compound & symmetry & system & functional & result \\
\hline
orthorhombic Sr$_2$MnHfSe$_5$ & Cmc2$_1$, #36 & T = 600 K & r2SCAN+rVV10 & median phonon group velocity (heat-carrying modes, minimum-κ direction) 1.1 km s⁻¹; median relaxation time of heat-carrying phonons along the lowest-κ direction 5.0 ps \\
β-CdUO$_4$ & - & T = 300 K & r²SCAN & median velocity of phonons carrying heat along the best-conducting direction 2.5 km s⁻¹; median τ of heat-carrying phonons along the κ$_{max}$ direction 8.2 ps \\
hexagonal Al$_2$(HPO$_3$)$_3$ & P6$_3$/m, #176 & T = 300 K & r²SCAN & median velocity of phonons carrying heat along the best-conducting direction 3.5 km s⁻¹; median τ of heat-carrying phonons along the κ$_{max}$ direction 9.9 ps \\
orthorhombic SrEr$_2$O$_4$ & Pnma, #62 & T = 300 K & r²SCAN & median phonon group velocity (heat-carrying modes, minimum-κ direction) 2.0 km s⁻¹; median relaxation time of heat-carrying phonons along the lowest-κ direction 17 ps \\
trigonal BiMgRuO$_6$ & P$\bar{3}$1c, #163 & T = 300 K & r²SCAN & median velocity of phonons carrying heat along the best-conducting direction 2.2 km s⁻¹; median τ of heat-carrying phonons along the κ$_{max}$ direction 11 ps \\
CaCu2O4 & Pmna & at 300 K & r²SCAN & median velocity of phonons carrying heat along the best-conducting direction 2.3 km s⁻¹; median τ of heat-carrying phonons along the κ$_{max}$ direction 9.2 ps \\
NaLiNb2Se4 & P-3m1 & at 300 K & r²SCAN & median phonon group velocity (heat-carrying modes, minimum-κ direction) 0.99 km s⁻¹; median relaxation time of heat-carrying phonons along the lowest-κ direction 11 ps \\
monoclinic BaPd(SeO$_3$)$_2$ & C2/c, #15 & T = 300 K & r²SCAN & median velocity of phonons carrying heat along the best-conducting direction 1.6 km s⁻¹; median τ of heat-carrying phonons along the κ$_{max}$ direction 2.3 ps \\
monoclinic Ba$_2$SrGa$_2$As$_4$ & C2/m, #12 & T = 300 K & r2SCAN+rVV10 & median velocity of phonons carrying heat along the best-conducting direction 1.3 km s⁻¹; median τ of heat-carrying phonons along the κ$_{max}$ direction 7.6 ps \\
Co3(C2O4)(SeO3)2 & C2/m & at 300 K & r2SCAN+U & median velocity of phonons carrying heat along the best-conducting direction 2.2 km s⁻¹; median τ of heat-carrying phonons along the κ$_{max}$ direction 7.4 ps \\
Gd2OSeF2 & P63/m & at 300 K & r²SCAN & median phonon group velocity (heat-carrying modes, minimum-κ direction) 1.7 km s⁻¹; median relaxation time of heat-carrying phonons along the lowest-κ direction 26 ps \\
orthorhombic Ba$_2$LaAlS$_5$ & Cmc2$_1$, #36 & T = 300 K & r2SCAN+rVV10 & median velocity of phonons carrying heat along the best-conducting direction 1.7 km s⁻¹; median τ of heat-carrying phonons along the κ$_{max}$ direction 8.5 ps \\